Relaxed structures from a DFT study of these cases, among others:
- the reaction 1/2 Cl2(g) → Cl(surface) on initially bare Al(110), after adsorbing 1.1 Cl per nm²
- the reaction Cl(g) → Cl(surface) on initially bare Al(110), after adsorbing 1.1 Cl per nm²
- the reaction HCl(g) → Cl(surface) + 1/2 H2(g) on initially bare Al(110), after adsorbing 1.1 Cl per nm²
- the removal of one surface atom as AlCl(g) on initially bare Al(110), after adsorbing 1.1 Cl per nm²
- the removal of one surface atom as Al(g) on bare Al(110)
- the reaction 1/2 Cl2(g) → Cl(surface) on initially bare Al(110), after adsorbing 2.2 Cl per nm²
- the reaction Cl(g) → Cl(surface) on initially bare Al(110), after adsorbing 2.2 Cl per nm²
- the reaction HCl(g) → Cl(surface) + 1/2 H2(g) on initially bare Al(110), after adsorbing 2.2 Cl per nm²

They can include metastable forms and reference structures, such as a clean host or a free molecule. Learned potentials proposed many of the starting structures, and made any amorphous part.

The surface at one coverage (Al64Cl), relaxed in r2SCAN+rVV10 with the first 24 atoms held:
65
Lattice="11.281 0 0 0 7.9769 0 0 0 29" pbc="T T F"
Al 1.41 1.994 2
Al 4.23 1.994 2
Al 7.051 1.994 2
Al 9.871 1.994 2
Al 1.41 5.983 2
Al 4.23 5.983 2
Al 7.051 5.983 2
Al 9.871 5.983 2
Al 0 0 3.41
Al 2.82 0 3.41
Al 5.641 0 3.41
Al 8.461 0 3.41
Al 0 3.988 3.41
Al 2.82 3.988 3.41
Al 5.641 3.988 3.41
Al 8.461 3.988 3.41
Al 1.41 1.994 4.82
Al 4.23 1.994 4.82
Al 7.051 1.994 4.82
Al 9.871 1.994 4.82
Al 1.41 5.983 4.82
Al 4.23 5.983 4.82
Al 7.051 5.983 4.82
Al 9.871 5.983 4.82
Al 0 0 6.217
Al 2.827 0 6.224
Al 5.641 0 6.243
Al 8.454 0 6.224
Al 0 3.989 6.222
Al 2.823 3.989 6.226
Al 5.641 3.989 6.231
Al 8.458 3.989 6.226
Al 1.414 1.997 7.629
Al 4.235 2.003 7.647
Al 7.046 2.003 7.647
Al 9.867 1.997 7.629
Al 1.414 5.98 7.629
Al 4.235 5.974 7.647
Al 7.046 5.974 7.647
Al 9.867 5.98 7.629
Al 0 0 9.005
Al 2.811 0 9.014
Al 5.641 0 9.049
Al 8.47 0 9.014
Al 0 3.988 9.013
Al 2.833 3.988 9.038
Al 8.448 3.989 9.038
Al 5.641 3.989 9.061
Al 1.403 2.003 10.459
Al 4.233 1.968 10.537
Al 7.048 1.968 10.536
Al 9.878 2.003 10.459
Al 1.403 5.974 10.459
Al 4.233 6.009 10.537
Al 7.048 6.009 10.537
Al 9.878 5.974 10.459
Al 0 0 11.782
Al 2.752 0 11.773
Al 8.529 0 11.773
Al 0 3.988 11.801
Al 2.813 3.988 11.811
Al 5.641 3.988 11.824
Al 8.468 3.988 11.811
Al 5.641 0 11.966
Cl 5.641 0.003 14.113

The surface at one coverage (Al64Cl2), relaxed in r2SCAN+rVV10 with the first 24 atoms held:
66
Lattice="11.281 0 0 0 7.9769 0 0 0 29" pbc="T T F"
Al 1.41 1.994 2
Al 4.23 1.994 2
Al 7.051 1.994 2
Al 9.871 1.994 2
Al 1.41 5.983 2
Al 4.23 5.983 2
Al 7.051 5.983 2
Al 9.871 5.983 2
Al 0 0 3.41
Al 2.82 0 3.41
Al 5.641 0 3.41
Al 8.461 0 3.41
Al 0 3.988 3.41
Al 2.82 3.988 3.41
Al 5.641 3.988 3.41
Al 8.461 3.988 3.41
Al 1.41 1.994 4.82
Al 4.23 1.994 4.82
Al 7.051 1.994 4.82
Al 9.871 1.994 4.82
Al 1.41 5.983 4.82
Al 4.23 5.983 4.82
Al 7.051 5.983 4.82
Al 9.871 5.983 4.82
Al 0.002 0 6.214
Al 2.825 0 6.226
Al 5.639 0 6.239
Al 8.454 0 6.216
Al 0.006 3.988 6.216
Al 2.822 3.988 6.239
Al 5.636 3.988 6.226
Al 8.459 3.988 6.214
Al 1.416 1.989 7.636
Al 7.044 1.999 7.636
Al 9.87 1.994 7.619
Al 1.416 5.987 7.636
Al 7.044 5.977 7.636
Al 9.871 5.982 7.619
Al 4.23 1.994 7.653
Al 4.23 5.982 7.653
Al 0.015 -0.001 9.011
Al 8.477 -0.001 8.994
Al 5.65 3.988 9.039
Al 8.445 3.988 9.011
Al 11.265 3.988 8.994
Al 2.811 7.976 9.038
Al 2.832 3.988 9.055
Al 5.629 7.976 9.055
Al 9.87 1.994 10.429
Al 9.87 5.982 10.43
Al 1.404 2.031 10.503
Al 7.056 1.955 10.506
Al 1.404 5.944 10.505
Al 7.056 6.02 10.504
Al 4.231 1.992 10.57
Al 4.23 5.981 10.57
Al 2.752 -0.001 11.784
Al 11.276 0 11.784
Al 5.708 3.987 11.784
Al 8.465 3.988 11.784
Al 11.213 3.987 11.759
Al 8.528 7.976 11.759
Al 2.818 3.985 11.962
Al 5.642 7.973 11.963
Cl 2.784 3.985 14.099
Cl 5.681 7.971 14.1

The surface at one coverage (Al64Cl4), relaxed in r2SCAN+rVV10 with the first 24 atoms held:
68
Lattice="11.281 0 0 0 7.9769 0 0 0 29" pbc="T T F"
Al 1.41 1.994 2
Al 4.23 1.994 2
Al 7.051 1.994 2
Al 9.871 1.994 2
Al 1.41 5.983 2
Al 4.23 5.983 2
Al 7.051 5.983 2
Al 9.871 5.983 2
Al 0 0 3.41
Al 2.82 0 3.41
Al 5.641 0 3.41
Al 8.461 0 3.41
Al 0 3.988 3.41
Al 2.82 3.988 3.41
Al 5.641 3.988 3.41
Al 8.461 3.988 3.41
Al 1.41 1.994 4.82
Al 4.23 1.994 4.82
Al 7.051 1.994 4.82
Al 9.871 1.994 4.82
Al 1.41 5.983 4.82
Al 4.23 5.983 4.82
Al 7.051 5.983 4.82
Al 9.871 5.983 4.82
Al 0 0 6.22
Al 2.826 0 6.208
Al 5.64 0 6.216
Al 8.455 0 6.208
Al 0 3.989 6.231
Al 2.831 3.989 6.217
Al 5.64 3.989 6.214
Al 8.45 3.989 6.217
Al 1.412 1.98 7.627
Al 4.238 1.999 7.626
Al 7.042 2 7.625
Al 9.869 1.98 7.627
Al 1.412 5.997 7.627
Al 4.239 5.978 7.626
Al 7.042 5.978 7.625
Al 9.869 5.997 7.627
Al 0 0 9.048
Al 2.821 0 8.986
Al 5.641 0 9.005
Al 8.461 0 8.984
Al -0.001 3.989 8.999
Al 2.823 3.989 9.008
Al 5.639 3.989 9.039
Al 8.456 3.989 9.008
Al 1.392 2.006 10.495
Al 4.242 1.964 10.493
Al 7.037 1.965 10.493
Al 9.886 2.007 10.495
Al 1.391 5.973 10.495
Al 4.242 6.014 10.493
Al 7.036 6.013 10.493
Al 9.886 5.971 10.495
Al 2.805 0 11.703
Al 8.472 0 11.701
Al 2.924 3.989 11.792
Al 5.639 3.989 11.794
Al 8.355 3.989 11.793
Al 5.637 0.001 11.942
Al 11.278 0.001 11.926
Al 11.28 3.99 11.943
Cl 1.69 3.992 13.705
Cl 9.587 3.99 13.706
Cl 5.649 0.003 14.083
Cl 11.274 0.001 14.069

The surface at one coverage (Al64Cl4), relaxed in r2SCAN+rVV10 with the first 24 atoms held:
68
Lattice="11.281 0 0 0 7.9769 0 0 0 29" pbc="T T F"
Al 1.41 1.994 2
Al 4.23 1.994 2
Al 7.051 1.994 2
Al 9.871 1.994 2
Al 1.41 5.983 2
Al 4.23 5.983 2
Al 7.051 5.983 2
Al 9.871 5.983 2
Al 0 0 3.41
Al 2.82 0 3.41
Al 5.641 0 3.41
Al 8.461 0 3.41
Al 0 3.988 3.41
Al 2.82 3.988 3.41
Al 5.641 3.988 3.41
Al 8.461 3.988 3.41
Al 1.41 1.994 4.82
Al 4.23 1.994 4.82
Al 7.051 1.994 4.82
Al 9.871 1.994 4.82
Al 1.41 5.983 4.82
Al 4.23 5.983 4.82
Al 7.051 5.983 4.82
Al 9.871 5.983 4.82
Al 2.811 0 6.208
Al 5.642 0 6.208
Al 8.469 0.001 6.212
Al 11.279 0 6.242
Al 2.82 3.989 6.221
Al 5.644 3.989 6.229
Al 8.46 3.989 6.234
Al 11.277 3.99 6.201
Al 1.404 2 7.64
Al 4.229 1.995 7.619
Al 7.056 1.992 7.626
Al 9.868 1.997 7.644
Al 1.405 5.979 7.641
Al 4.229 5.981 7.618
Al 7.055 5.982 7.625
Al 9.867 5.982 7.645
Al 2.835 0.005 9.011
Al 5.646 0 8.998
Al 8.449 0.002 9.04
Al 0.002 3.989 9.009
Al 2.787 3.988 9.021
Al 5.641 3.984 9.008
Al 8.491 3.987 9.052
Al 11.263 7.975 9.095
Al 4.236 5.969 10.449
Al 1.4 1.924 10.526
Al 4.244 2.022 10.474
Al 7.033 2.042 10.527
Al 7.045 5.942 10.509
Al 1.398 6.053 10.527
Al 9.872 1.953 10.574
Al 9.871 6.016 10.582
Al 0.04 3.987 11.749
Al 2.905 0 11.808
Al 5.636 0.002 11.762
Al 2.776 3.989 11.754
Al 8.378 7.975 11.816
Al 5.588 4.027 11.865
Al 8.488 3.972 11.89
Cl 8.726 3.817 14.313
Cl 5.397 4.602 14.263
Cl 6.325 1.281 14.896
Al 6.82 3.288 15.33
Cl 6.949 3.849 17.329

The surface at one coverage (Al64Cl6), relaxed in r2SCAN+rVV10 with the first 24 atoms held:
70
Lattice="11.281 0 0 0 7.9769 0 0 0 29" pbc="T T F"
Al 1.41 1.994 2
Al 4.23 1.994 2
Al 7.051 1.994 2
Al 9.871 1.994 2
Al 1.41 5.983 2
Al 4.23 5.983 2
Al 7.051 5.983 2
Al 9.871 5.983 2
Al 0 0 3.41
Al 2.82 0 3.41
Al 5.641 0 3.41
Al 8.461 0 3.41
Al 0 3.988 3.41
Al 2.82 3.988 3.41
Al 5.641 3.988 3.41
Al 8.461 3.988 3.41
Al 1.41 1.994 4.82
Al 4.23 1.994 4.82
Al 7.051 1.994 4.82
Al 9.871 1.994 4.82
Al 1.41 5.983 4.82
Al 4.23 5.983 4.82
Al 7.051 5.983 4.82
Al 9.871 5.983 4.82
Al 0.008 0 6.204
Al 2.82 0 6.213
Al 5.633 0 6.203
Al 8.461 0 6.209
Al 2.82 3.988 6.209
Al 5.648 3.988 6.203
Al 8.461 3.988 6.213
Al 11.273 3.988 6.203
Al 1.414 1.985 7.614
Al 4.227 1.985 7.614
Al 7.055 2.003 7.614
Al 9.867 2.003 7.614
Al 1.414 5.992 7.614
Al 4.227 5.992 7.614
Al 7.055 5.973 7.614
Al 9.867 5.973 7.614
Al 2.821 0 9.029
Al 5.659 0 8.972
Al 8.461 0 8.987
Al 11.263 0 8.973
Al 0.018 3.988 8.972
Al 2.82 3.988 8.987
Al 5.623 3.988 8.972
Al 8.461 3.988 9.029
Al 1.428 1.996 10.485
Al 4.213 1.996 10.485
Al 7.069 1.992 10.485
Al 9.853 1.992 10.485
Al 1.429 5.981 10.485
Al 4.213 5.981 10.485
Al 7.069 5.984 10.484
Al 9.853 5.984 10.485
Al 0.042 0 11.728
Al 5.6 0 11.727
Al 5.682 3.988 11.727
Al 11.24 3.988 11.727
Al 2.821 0 11.888
Al 8.462 -0.001 11.935
Al 2.821 3.988 11.935
Al 8.461 3.988 11.888
Cl 6.776 0.001 13.681
Cl 1.135 3.99 13.681
Cl 4.508 3.985 13.681
Cl 10.15 7.974 13.682
Cl 2.822 0.001 14.039
Cl 8.462 3.989 14.039

The surface at one coverage (Al64Cl8), relaxed in r2SCAN+rVV10 with the first 24 atoms held:
72
Lattice="11.281 0 0 0 7.9769 0 0 0 29" pbc="T T F"
Al 1.41 1.994 2
Al 4.23 1.994 2
Al 7.051 1.994 2
Al 9.871 1.994 2
Al 1.41 5.983 2
Al 4.23 5.983 2
Al 7.051 5.983 2
Al 9.871 5.983 2
Al 0 0 3.41
Al 2.82 0 3.41
Al 5.641 0 3.41
Al 8.461 0 3.41
Al 0 3.988 3.41
Al 2.82 3.988 3.41
Al 5.641 3.988 3.41
Al 8.461 3.988 3.41
Al 1.41 1.994 4.82
Al 4.23 1.994 4.82
Al 7.051 1.994 4.82
Al 9.871 1.994 4.82
Al 1.41 5.983 4.82
Al 4.23 5.983 4.82
Al 7.051 5.983 4.82
Al 9.871 5.983 4.82
Al -0.001 0 6.197
Al 2.813 0 6.205
Al 5.65 0 6.233
Al 8.459 0.001 6.198
Al 2.818 3.989 6.203
Al 5.645 3.988 6.213
Al 8.459 3.988 6.221
Al 11.278 3.986 6.214
Al 1.404 1.99 7.614
Al 4.227 1.974 7.611
Al 7.067 2.003 7.639
Al 9.866 2.007 7.621
Al 1.405 5.983 7.617
Al 4.228 6.001 7.61
Al 7.067 5.973 7.642
Al 9.864 5.962 7.611
Al 8.472 0 8.981
Al 2.795 3.99 8.979
Al 5.666 3.985 9.004
Al 0.009 7.975 8.953
Al 2.811 7.972 9.001
Al 5.638 7.972 9.012
Al 8.484 3.985 9.146
Al 11.262 3.99 9.094
Al 1.406 1.996 10.422
Al 4.239 1.987 10.488
Al 7.048 1.963 10.49
Al 9.902 1.997 10.501
Al 1.391 5.985 10.453
Al 4.231 5.977 10.489
Al 7.051 5.993 10.487
Al 9.919 6.017 10.451
Al 2.806 7.973 11.709
Al 0.066 0.041 11.835
Al 2.835 3.979 11.785
Al 5.62 3.982 11.8
Al 8.534 7.959 11.767
Al 5.591 7.96 11.861
Cl 9.9 3.564 13.042
Cl 2.241 3.958 13.825
Cl 6.126 3.97 13.859
Al 7.936 7.717 14.247
Cl 5.672 7.843 14.208
Cl 0.109 0.593 14.28
Al 10.3 2.441 14.812
Cl 8.314 1.638 15.485
Cl 8.574 6.152 15.486
Cl 11.125 3.397 16.454

The surface at one coverage (Al64Cl12), relaxed in r2SCAN+rVV10 with the first 24 atoms held:
76
Lattice="11.281 0 0 0 7.9769 0 0 0 29" pbc="T T F"
Al 1.41 1.994 2
Al 4.23 1.994 2
Al 7.051 1.994 2
Al 9.871 1.994 2
Al 1.41 5.983 2
Al 4.23 5.983 2
Al 7.051 5.983 2
Al 9.871 5.983 2
Al 0 0 3.41
Al 2.82 0 3.41
Al 5.641 0 3.41
Al 8.461 0 3.41
Al 0 3.988 3.41
Al 2.82 3.988 3.41
Al 5.641 3.988 3.41
Al 8.461 3.988 3.41
Al 1.41 1.994 4.82
Al 4.23 1.994 4.82
Al 7.051 1.994 4.82
Al 9.871 1.994 4.82
Al 1.41 5.983 4.82
Al 4.23 5.983 4.82
Al 7.051 5.983 4.82
Al 9.871 5.983 4.82
Al 5.654 0 6.203
Al 0.002 3.982 6.229
Al 2.818 3.984 6.177
Al 5.642 3.989 6.206
Al 8.459 3.983 6.215
Al 2.811 7.972 6.247
Al 8.457 7.975 6.197
Al 11.278 7.975 6.179
Al 1.404 1.996 7.63
Al 4.243 1.973 7.605
Al 7.059 1.999 7.62
Al 9.87 2.009 7.608
Al 9.87 5.947 7.599
Al 1.406 5.965 7.629
Al 4.231 5.994 7.601
Al 7.056 5.966 7.627
Al 2.829 3.974 8.936
Al 0.002 7.971 8.921
Al 5.644 3.98 8.983
Al 5.635 7.962 9.016
Al 8.456 7.958 8.967
Al 2.807 0.013 9.119
Al 8.495 3.98 9.116
Al 11.265 3.987 9.132
Al 4.225 5.968 10.412
Al 1.437 2.034 10.502
Al 4.232 1.981 10.459
Al 7.076 2.008 10.498
Al 9.893 1.976 10.467
Al 1.409 5.985 10.46
Al 9.873 5.992 10.459
Al 7.09 5.912 10.569
Al 0.021 7.958 11.709
Al 8.5 0.006 11.79
Al 2.863 4.009 11.771
Al 5.593 3.982 11.786
Al 5.702 7.946 11.782
Cl 10.135 3.338 13.334
Cl 4.849 7.716 13.72
Cl 2.214 4.891 13.902
Cl 0.551 0.285 13.97
Cl 5.909 3.192 14.012
Cl 8.403 0.421 14.172
Al 10.182 1.649 14.634
Cl 7.981 5.396 15.823
Cl 2.957 2.168 15.997
Al 6.395 4.061 16.013
Al 2.635 4.225 15.998
Cl 4.569 5.305 16.478
Cl 10.359 1.998 16.662
Cl 1.2 5.176 17.16
Cl 6.529 2.443 17.307

The surface at one coverage (Al64Cl12), relaxed in r2SCAN+rVV10 with the first 24 atoms held:
76
Lattice="11.281 0 0 0 7.9769 0 0 0 29" pbc="T T F"
Al 1.41 1.994 2
Al 4.23 1.994 2
Al 7.051 1.994 2
Al 9.871 1.994 2
Al 1.41 5.983 2
Al 4.23 5.983 2
Al 7.051 5.983 2
Al 9.871 5.983 2
Al 0 0 3.41
Al 2.82 0 3.41
Al 5.641 0 3.41
Al 8.461 0 3.41
Al 0 3.988 3.41
Al 2.82 3.988 3.41
Al 5.641 3.988 3.41
Al 8.461 3.988 3.41
Al 1.41 1.994 4.82
Al 4.23 1.994 4.82
Al 7.051 1.994 4.82
Al 9.871 1.994 4.82
Al 1.41 5.983 4.82
Al 4.23 5.983 4.82
Al 7.051 5.983 4.82
Al 9.871 5.983 4.82
Al 0 0 6.196
Al 2.803 0.002 6.205
Al 5.645 0.001 6.248
Al 8.462 0.001 6.185
Al 0.001 3.989 6.219
Al 2.816 3.992 6.209
Al 5.636 3.988 6.174
Al 8.465 3.99 6.225
Al 1.401 2.006 7.622
Al 4.221 1.976 7.616
Al 7.059 1.995 7.612
Al 9.872 2.008 7.61
Al 1.403 5.973 7.625
Al 4.223 6.007 7.611
Al 7.06 5.991 7.616
Al 9.872 5.975 7.609
Al 5.622 3.992 8.908
Al 8.434 0.012 8.967
Al 2.848 3.984 9.007
Al 0.002 7.973 8.979
Al 2.788 7.974 9.011
Al 5.66 0.008 9.113
Al 8.506 4.006 9.084
Al 11.261 3.994 9.112
Al 9.88 2 10.45
Al 7.052 2.064 10.406
Al 7.065 5.957 10.411
Al 1.412 2.034 10.531
Al 4.238 6.026 10.506
Al 9.883 5.987 10.487
Al 4.254 1.906 10.557
Al 1.402 5.908 10.564
Al 8.514 0.009 11.735
Al 5.644 4.005 11.712
Al 11.272 0.024 11.779
Al 2.929 3.953 11.816
Al 2.74 7.941 11.812
Cl 10.291 4.482 13.377
Cl 7.345 0.343 13.477
Cl 6.243 4.365 13.926
Cl 3.157 7.486 14.146
Cl 11.067 0.426 14.21
Cl 2.786 3.516 14.164
Al 4.676 3.698 15.401
Al 10.045 4.781 15.497
Al 1.399 7.669 15.482
Cl 8.675 6.261 16.031
Cl 5.236 1.812 16.066
Cl 0.856 5.639 16.14
Cl 9.999 2.975 16.542
Cl 4.395 5.276 16.736
Cl 1.805 0.915 17.094

The surface at one coverage (Al64Cl16), relaxed in r2SCAN+rVV10 with the first 24 atoms held:
80
Lattice="11.281 0 0 0 7.9769 0 0 0 29" pbc="T T F"
Al 1.41 1.994 2
Al 4.23 1.994 2
Al 7.051 1.994 2
Al 9.871 1.994 2
Al 1.41 5.983 2
Al 4.23 5.983 2
Al 7.051 5.983 2
Al 9.871 5.983 2
Al 0 0 3.41
Al 2.82 0 3.41
Al 5.641 0 3.41
Al 8.461 0 3.41
Al 0 3.988 3.41
Al 2.82 3.988 3.41
Al 5.641 3.988 3.41
Al 8.461 3.988 3.41
Al 1.41 1.994 4.82
Al 4.23 1.994 4.82
Al 7.051 1.994 4.82
Al 9.871 1.994 4.82
Al 1.41 5.983 4.82
Al 4.23 5.983 4.82
Al 7.051 5.983 4.82
Al 9.871 5.983 4.82
Al 2.818 0.001 6.226
Al 0.007 3.985 6.228
Al 2.817 3.983 6.203
Al 5.642 3.987 6.188
Al 8.458 3.989 6.226
Al 0.002 7.975 6.188
Al 5.648 7.973 6.228
Al 8.458 7.971 6.203
Al 1.416 2.001 7.631
Al 4.241 1.973 7.607
Al 7.075 1.968 7.616
Al 9.867 2.019 7.595
Al 1.434 5.956 7.616
Al 4.226 6.007 7.595
Al 7.057 5.99 7.631
Al 9.882 5.961 7.607
Al 5.653 3.982 8.924
Al 0.012 7.97 8.924
Al 2.822 3.945 9.037
Al 8.462 7.934 9.037
Al 2.843 0.016 9.105
Al 0.024 3.986 9.117
Al 8.484 4.005 9.105
Al 5.665 7.975 9.117
Al 7.145 1.977 10.417
Al 9.957 2.024 10.376
Al 1.505 5.965 10.417
Al 4.317 6.013 10.376
Al 4.263 2.004 10.456
Al 9.904 5.993 10.456
Al 1.419 1.977 10.593
Al 7.06 5.966 10.592
Al 5.775 3.845 11.761
Al 0.134 7.832 11.762
Al 8.784 0.205 11.915
Al 3.143 4.193 11.915
Cl 1.461 3.147 12.896
Cl 7.101 7.136 12.896
Cl 3.813 0.662 13.093
Cl 9.456 4.649 13.093
Cl 6.316 2.882 14.014
Cl 0.677 6.87 14.011
Cl 9.505 1.408 14.119
Cl 3.862 5.396 14.118
Al 4.825 1.467 14.802
Al 10.468 5.455 14.801
Cl 3.313 2.607 15.978
Cl 8.955 6.594 15.977
Cl 5.616 0.01 16.052
Cl 11.26 3.999 16.052
Al 9.685 0.785 16.234
Al 4.043 4.774 16.234
Cl 0.364 0.611 16.93
Cl 6.003 4.601 16.931
Cl 8.311 1.804 17.409
Cl 2.669 5.794 17.409
